Computed values

formula, symmetry, system, experiment, method, remark, calculated E_gap [eV]
tetragonal SrAuIn2Ge, I4mm, -, -, DFT-LDA, -, 0.00
ZnO, -, -, band gap 3.2 eV (wurtzite), DD-RSH-CAM, -, 3.44
orthorhombic FeCoNiPt, Pmmm, -, -, PBEsol+DMFT, -, 0.00
cubic ordered Mg0.25Hg0.75Te, P-43m, -, -, PBEsol+D3, doubtful: the gap is so narrow that the bands may be crossed or inverted, 0.11
tetragonal CsAcF4, P4/mmm, +2% [001] uniaxial strain, -, HSEsol, -, 7.88
trigonal Ge5Si, P-3m1, -, -, r2SCANh, -, 0.66
triclinic ordered SeIBr0.25Cl0.75, P1, -, -, GW (G0W0@r2SCAN), -, 2.16
tetragonal Mn2As, P4/nmm, -, -, TASK, -, 0.00
NaPS2, C2/c, -, -, DFT-LDA, -, 0.93
TaVPt6, Cmmm, +0.8% biaxial strain in the (001) plane, -, DFT (PBEsol), -, 0.00
rhombohedral LaHBrI, R3m, P = 1.5 GPa, -, DFT (r2SCAN), -, 3.69
SrTiSb, I4/mmm, -, -, DFT (r2SCAN), -, 0.00
rhombohedral ordered Cd0.25Mg0.75Se0.75Te0.25, R3m, -, -, DFT (r2SCAN), -, 2.20
tetragonal Hf3CuZn2, P4/mmm, -, -, hybrid DFT (HSE06), -, 0.00
HfZrTiS6, R3, -, -, r2SCAN+D3(BJ), -, 0.79
orthorhombic NbIr, Cmcm, -, "NbIr (phase not stated): band gap 0 eV (a metal, no gap)", HISS+SOC, -, 0.00
tetragonal Pb3S2Se, I4/mmm, P = 2 GPa, -, hybrid DFT (HSE06), -, 0.68
trigonal Y2HfAs3, P-3m1, -, -, rev-vdW-DF2, -, 0.00
6H-SiC, P63mc, -, "band gap 3.03 eV (6H, 0 K, indirect)", hybrid DFT (HSE06), -, 2.92
monoclinic ordered Hf0.5Ti0.5Se2, P2/m, (100)-plane biaxial strain: -2%, -, optB88-vdW, -, 0.00
tetragonal La4Cu3Zn, P4/mmm, P = 8 GPa, -, hybrid DFT (HSE06), -, 0.00
orthorhombic Lu3ScS3O4, Amm2, -, -, r2SCAN+D3(BJ)-ATM, -, 2.19
tetragonal NaMg2AlS4, I-42m, "+2.4% equibiaxial strain in (100), other strain components zero", -, DSH, -, 5.23
orthorhombic Cu2SiS2Se, Imm2, -, -, hybrid DFT (HSE06), -, 1.31